Ra2AuP in Fm-3m, no. 225, temperature: 600, bands: hse06, carriers: electrons, doping: 19 by perturbation theory (r2SCAN) -> ε∞ used in AMSET 14.1
CuAuWTe4 in P-42c, no. 112, temperature: 600, bands: hse06, carriers: holes, doping: 19 by perturbation theory (r2SCAN) -> ε∞ used in AMSET 9.2
HgZnGa4O8 in F-43m, temperature: 300, bands: hse06, carriers: electrons, doping: 19 by perturbation theory (r2SCAN) -> ε∞ used in AMSET 4.3
Te8S in C2, temperature: 600, bands: hse06, carriers: holes, doping: 19 by perturbation theory (r2SCAN) -> ε∞ used in AMSET 17.4
MgZnSb2 in Pca21, temperature: 600, bands: hse06, carriers: holes, doping: 19 by perturbation theory (r2SCAN) -> ε∞ used in AMSET 17.6
LiTlPbO4 in Imma, no. 74 by perturbation theory (r2SCAN) -> ε∞ used in AMSET 4.4
AuAlSiTe4 in I-4, temperature: 600, bands: hse06, carriers: holes, doping: 19 by perturbation theory (r2SCAN) -> ε∞ used in AMSET 10.3
Cd2SnGeO6 in R3, no. 146, temperature: 300, bands: hse06, carriers: electrons, doping: 19 by perturbation theory (r2SCAN) -> ε∞ used in AMSET 4.3
TlRh5S8 in P-1, no. 2, temperature: 600, bands: hse06, carriers: holes, doping: 19 by perturbation theory (r2SCAN) -> ε∞ used in AMSET 17.4
Sn2TeSe in P21, no. 4, temperature: 600, bands: hse06, carriers: electrons, doping: 19 by perturbation theory (r2SCAN) -> ε∞ used in AMSET 17.9
CuSbTe2 in P3m1, no. 156, temperature: 300, bands: hse06, carriers: holes, doping: 19 by perturbation theory (r2SCAN) -> ε∞ used in AMSET 34.0
PbBi2Te4 in R-3m, no. 166, temperature: 600, bands: hse06, carriers: holes, doping: 19 by perturbation theory (r2SCAN) -> ε∞ used in AMSET 24.6
Ba2Pb3O8 in C2/m, no. 12, temperature: 900, bands: hse06, carriers: electrons, doping: 19 by perturbation theory (r2SCAN) -> ε∞ used in AMSET 4.2
Ca2W3O8 in Cm by perturbation theory (r2SCAN+U) -> ε∞ used in AMSET 5.6
BaCu2SnTe4 in P3121, no. 152, temperature: 600, bands: hse06, carriers: electrons, doping: 19 by perturbation theory (r2SCAN) -> ε∞ used in AMSET 11.3
CsCu3O2 in P-3m1, no. 164, temperature: 600, bands: hse06, carriers: holes, doping: 19 by perturbation theory (r2SCAN+U) -> ε∞ used in AMSET 4.0